DFT results

Ca₃La₂Ni₇ (space group R3m) / r²SCAN+rVV10 (remark: the magnetic order is undecided) / largest atomic moment 0.38 μB / magnetisation 0.04 T / size of the spin polarisation at Fermi level 35 %
Cu₂Mg₇O₉ (space group I4/mmm) / r²SCAN+U (remark: the magnetic order is undecided) / largest atomic moment 0.70 μB / magnetisation 0.00 T / lead of parallel spins over the best other order -21 meV per magnetic atom
YNb₃O₆ (space group R-3) / r²SCAN / largest atomic moment 0.11 μB / magnetisation 0.00 T / lead of parallel spins over the best other order -11 meV per magnetic atom
Pt15MoS16 (space group C2/m) / r²SCAN / largest atomic moment 2.37 μB / magnetisation 0.00 T / lead of parallel spins over the best other order -6 meV per magnetic atom
Ta₃MoS₈ (space group P6₃/mmc) / r²SCAN+rVV10 (remark: the magnetic order is undecided) / largest atomic moment 0.23 μB / magnetisation 0.00 T / size of the spin polarisation at Fermi level 0.00 %
Ba₄Y₂Cu₆O₁₃ (space group Pmmm) / r²SCAN / largest atomic moment 0.47 μB / magnetisation 0.00 T / size of the spin polarisation at Fermi level 0.00 % / lead of parallel spins over the best other order -39 meV per magnetic atom
(NO₂)IrF₆ (space group Cmmm) / r²SCAN+rVV10 / largest atomic moment 0.88 μB / magnetisation 0.00 T / lead of parallel spins over the best other order -1 meV per magnetic atom
MnTe₂ (space group P-3m1) / r²SCAN+rVV10 / largest atomic moment 3.68 μB / magnetisation 0.46 T / size of the spin polarisation at Fermi level 68 % / lead of parallel spins over the best other order 72 meV per magnetic atom [experimental value: MnTe2 (pyrite, Pa-3): ordered moment = 5 μB (for Mn)]